Simulation summary

amorphous InGaZnO4 (a-InGaZnO4), O atom (bonded to 1 In, 1 Ga and 1 Zn; 2.87 Å from the defect) at an O vacancy holding one H (charge +1; as H on metal; the missing O was bonded to 1 In, 2 Ga and 1 Zn; nearest metals Zn at 2.0 Å, Ga at 2.2 Å, In at 2.3 Å, Zn at 3.3 Å and Ga at 3.4 Å) / r²SCAN (remark: not checked against measurements; a learned potential made the glass; includes a lasting rearrangement of the glass; without the cell's charged background, about 0.2 eV higher per unit of positive charge; with the core hole its sign may differ) / initial-state O 1s core-level binding energy shift relative to the O average in the defect-free film: -0.08 eV / initial-state contribution to the O 1s binding energy shift, referenced to the same atom with no defect present: 0.04 eV